First-principles data

Nb3Sb2 [R-3m], at 4 GPa by DFT-r2SCAN -> relative volume change -2.919 %
Zn3Mg4O7 [R-3m, #166], at 4 GPa by DFT-r2SCAN -> relative volume change -2.109 %
PbCdSe2 [P3m1], at 2 GPa by DFT-HSE06 -> relative volume change -4.742 %
CSe2 [P42/mnm, #136], at 1 GPa by HSE06+D3 -> relative volume change -18.31 %